amorphous InGaZnO4, O atom (neighbours Ga at 1.82 Å (which has 4 O), Zn at 1.96 Å (5 O), Zn at 1.98 Å (4 O)), defect-free, quenched sample 8, rearranged to a lower form, 1 eV broadening, energy scale calibrated to ZnO's measured peak | LAK with a full core hole on r2SCAN geometries (remark: not checked against measurements; a learned potential made the glass) | X-ray absorption cross-section σ at O K-edge peak 1 of 4: 0.92 Mb | oxygen K-edge photoabsorption cross section at peak 2 of 4: 0.81 Mb | O K-edge XANES intensity at the top of peak 3 of 4 (as a cross section): 0.80 Mb | absolute height of the 4th of 4 oxygen K-edge XAS peaks: 0.46 Mb